DFT results

At the rev-vdW-DF2 level, AlH(Me-amd) adsorbed on Rh(111) (Me-amd: N,N'-dimethylacetamidinate) shows a nearest-neighbour Al_ads–Rh_surf distance of 2.43 Å, a nearest-neighbour H_ads–Rh_surf distance of 1.62 Å, an intra-adsorbate Al–N bond length of 1.93 Å, a length of the longest C-N bond within the adsorbed species of 1.45 Å, an intra-adsorbate Al–C bond length of 2.34 Å and an intramolecular C–C bond length of the adsorbed species of 1.49 Å.

At the rev-vdW-DF2 level, AlH3 adsorbed on Al/Rh-terminated RhAl(110) shows a nearest-neighbour Al_ads–Rh_surf distance of 2.44 Å, a shortest adsorbate-surface Al-Al bond length of 2.96 Å, a nearest-neighbour H_ads–Rh_surf distance of 1.65 Å and a length of the longest Al-H bond within the adsorbed species of 2.02 Å.